Calculated properties

Li2TeS [Cm] by RPA@r²SCAN (remark: doubtful: the cell and its end members may not have kept one structure) → energy of mixing from LiS and LiTe in the P-1 structure 35.70 meV/atom